Computed values

According to rev-vdW-DF2, AlB₃N₂P₂ in P6̄m2, no. 187 has a m_e* of 0.33 m₀.